Computed values

MnGa2MoO6 [C2/c, No. 15] | r2SCAN+U | VB1–VB2 splitting in the spin channel of the VBM 0.07 eV
K2Fe2CrSe4 [C2/m] | r²SCAN | VB1–VB2 splitting in the spin channel of the VBM 0.07 eV